DFT results

1. InGa3AlN5 in R3m, #160: GFN1-xTB (tight binding) lowest ω_opt(Γ) (< 0 if imaginary) 53.92 1/cm